First-principles data

* amorphous Ga-Zn-O with Ga:Zn = 1:1, Zn atom (bonded to 4 O; 3.78 Å from the defect) at an O vacancy holding one H (charge -1; as H on metal; the missing O was bonded to 2 Ga and 2 Zn; nearest metals Ga at 1.3 Å, Zn at 1.8 Å, Zn at 2.1 Å, Zn at 3.2 Å and Zn at 3.4 Å): r2SCAN (remark: such values missed their lab check; a learned potential made the glass; metals trap two of the electrons, and in HSE06 such forms are almost never as stable as charge +1) C_Q (e²qQ/h) of ⁶⁷Zn 17.0 MHz, electric field gradient asymmetry parameter 0.70
* initially bare Ge(100), with buckled dimers (p(2×2)), after adsorbing 6.3 N per nm², reaction N(g) → N(surface), 1.28 nm² cell: rev-vdW-DF2//r²SCAN+rVV10 (remark: r2SCAN+rVV10 missed its lab check on metals; a rebuilt layer, which a real surface needn't reach) mean ΔE_rxn from zero up to this coverage -4.99 eV
* amorphous In-Ga-O with In:Ga = 1:5, O atom (bonded to 2 In and 1 Ga; 2.81 Å from the defect) at an O vacancy holding one H (charge -1; as H on metal; the missing O was bonded to 1 In and 3 Ga; nearest metals Ga at 1.5 Å, Ga at 2.1 Å, Ga at 2.1 Å, In at 2.3 Å and In at 3.5 Å): HSE06 on r²SCAN geometries (remark: such values missed their lab check; a learned potential made the glass; metals trap two of the electrons, and in HSE06 such forms are almost never as stable as charge +1) ¹⁷O quadrupole coupling C_Q (eQV_zz/h) 5.13 MHz
* amorphous InGaZnO4, one He atom, at one cell's bottleneck, in a ring of 3 Ga, 2 In, 1 Zn and 6 O atoms, centred 1.22 Å from the nearest atom of the undisturbed glass, closest contact He to O 2.02 Å, at the transition state: r²SCAN+rVV10 (remark: a learned potential made the glass; bonds of the glass change) net Bader charge of the helium atom -0.04 e, max. glass-atom displacement 1.08 Å, glass deformation energy E_def 0.73 eV, strain energy remaining after removal of the gas 0.11 eV
* one F atom replacing one O atom in a-In2O3, Fermi level at the conduction band minimum, against ½F2 and ½O2: r2SCAN (remark: a learned potential made the glass; not checked against measurements; the sites that gave a value needn't be typical; some sites trap no further electrons; some of its traps are shallow in r2SCAN, and may ionise in a larger cell) standard deviation of the defect formation energy across sites (q = -1) 0.81 eV
* zincblende SiC, C–O complex (C_Si–O_C), in its lowest form at each charge: HSE06 (remark: not checked against measurements) transition level ε(2+/+) measured from the VBM 1.30 eV, ∂(ε(+2/+1) − E_VBM)/∂P 4 meV/GPa, d(EC − ET)/dp, +2/+1 level -6 meV/GPa
* an O vacancy near the interface of amorphous Al2O3 on amorphous InGaZnO4, 4.2 Å into the amorphous Al2O3 from interface 2, at a site bonded to 3 Al, Fermi level at the VBM of amorphous InGaZnO4, against O2 molecules: HSE06 (remark: one site in one model; not converged with the cell's size; not checked against measurements) formation energy for a defect charge of 0 6.40 eV
* reaction Ru(PhEt)(chd)* → Ru(chd)* + PhEt* on Ru(0001) precovered with 5.0 O per nm², 1.59 nm² cell, PhEt: ethylbenzene, chd: 1,3-cyclohexadiene: rev-vdW-DF2 (remark: this method missed its lab check on clean surfaces' barriers; any barrier to entering the layer is left out; DFT didn't follow the whole path; the saddle is mainly another motion than the bond's breaking) saddle-point energy with respect to the gaseous reactant -0.72 eV